r2SCAN+rVV10 gives H2 adsorbed on methylated amorphous SiO2 (a model of SiOCH), with 2.8 Si-CH3 and 1.4 OH per nm², carrying the product of O-H* + Ru(dmbd)(CO)3 → O-Ru(CO)3(dmbd·H)* (1.45 nm² surface unit cell) (remark: one patch of a glass that a learned potential made; the slab may have a lower form) a nearest-neighbor distance from the molecule's H to surface O of 2.68 angstrom and a total Bader charge of the adsorbed molecule of 0.00 e.